Calculated properties

Task: estimate the HSEsol result for Sr2Cu2O5 (space group Pbam, No. 55) (+1.2% strain applied along the [100] axis) (remark: doubtful).
Answer: computed smallest direct gap 0.771 eV

Task: estimate the r²SCANh result for CuNCO (space group Cm, No. 8).
Answer: computed smallest direct gap 3.777 eV

Q: What does HSE06 give for CsPdO6Br (space group P312, No. 149) ((11-20) in-plane biaxial strain of +0.75%)?
A: The computed smallest direct gap is 3.235 eV, the energy relative to the unstrained cell is 0.431 meV/atom and the mean in-plane stress, positive in tension is 0.792 GPa.

Task: estimate the r²SCAN0 result for ordered In0.5Ga0.5P0.75As0.25 (space group P3m1, No. 156).
Answer: computed smallest direct gap 1.785 eV

Q: What does PBEsol give for AgAlClBr3 (space group P1, No. 1)?
A: The computed smallest direct gap is 3.267 eV.

Q: What does SOGGA give for Ag2POF5 (space group Imm2, No. 44)?
A: The computed smallest direct gap is 1.884 eV.

Task: estimate the DD-RSH-CAM result for C22H8NiO6S12 (space group P2_1/c, No. 14).
Answer: computed smallest direct gap 1.138 eV

Q: What does rVV10 give for C4H5ClN2O4 (space group P2_1/c, No. 14) (4.5 GPa)?
A: The computed smallest direct gap is 3.091 eV.

Q: What does TASK give for C10H4N2S2 (space group P-1) (at 4 GPa)?
A: The computed smallest direct gap is 2.199 eV.

Task: estimate the DSH result for Rb3RhH6 (space group Fm-3m, No. 225) (1.5 GPa).
Answer: computed smallest direct gap 6.216 eV

Task: estimate the GW (G₀W₀@r²SCAN) result for Li8TiSnO8 (space group Amm2, No. 38).
Answer: computed smallest direct gap 6.095 eV

Task: estimate the HSE06 result for wurtzite-stannite Cu2HgGeS4 ((010) in-plane biaxial strain of +1.5%).
Answer: computed smallest direct gap 1.210 eV, energy relative to the unstrained cell 3.383 meV/atom and mean in-plane stress, positive in tension 1.879 GPa
When unstrained Cu2HgGeS4 (high-temperature orthorhombic, Pmn21) is measured, the band gap is 1.6 eV.

Task: estimate the GW (G₀W₀@PBE) result for AgAuCl4 (space group C2/m, No. 12).
Answer: computed smallest direct gap 2.795 eV

Q: What does RS-DDH give for tetragonal AgGaS2 ((110) in-plane biaxial strain of +1.6%)?
A: The computed smallest direct gap is 2.112 eV.
Experimentally, unstrained AgGaS2 (I-42d) has a band gap of 2.7 eV (300 K, thermal gap).

Task: estimate the PBEsol result for SnGeSeTe (space group R3m) (+1% biaxial strain in the (10-10) plane) (remark: doubtful: the gap is so narrow that the bands may be crossed or inverted).
Answer: computed smallest direct gap 0.264 eV

Task: estimate the HSE06 result for MgGeAs2 (space group I-42d, No. 122) ((100) in-plane biaxial strain of +2.4%).
Answer: computed smallest direct gap 1.392 eV, hole mass (harmonic mean over directions) 0.201 m_e, energy relative to the unstrained cell 7.237 meV/atom and mean in-plane stress, positive in tension 1.949 GPa

Task: estimate the rVV10 result for C4H16Cl6N2Pt (space group Immm, No. 71) (-1.6% strain applied along the [100] axis).
Answer: computed smallest direct gap 1.906 eV

Q: What does PBEsol give for Na4ZnP2 (space group R-3m, No. 166)?
A: The computed smallest direct gap is 1.030 eV.

Task: estimate the evGW@r²SCAN result for Ag2HgSnSTe3 (space group Cm) (remark: doubtful).
Answer: computed smallest direct gap 0.225 eV

Q: What does r²SCANh give for Pb2HFBr2 (space group P-4m2, No. 115)?
A: The computed smallest direct gap is 3.554 eV.

Task: estimate the HSE06 result for CaPb4Se5 (space group I4/m, No. 87) (fixed CaPb4S5 cell).
Answer: computed smallest direct gap 1.366 eV and median energy of the optical transitions 3.656 eV

Q: What does TASK give for CuGa4AlTe8 (space group P-42m) (+3% uniaxial strain along [001], other dimensions held)?
A: The computed smallest direct gap is 0.900 eV.

Q: What does DD-r²SCANH give for C16F8I2 (space group P2_1/c, No. 14) (8 GPa)?
A: The computed smallest direct gap is 3.296 eV.

Task: estimate the PBE0 result for C13H10P4O5 (space group C2, No. 5).
Answer: computed smallest direct gap 3.793 eV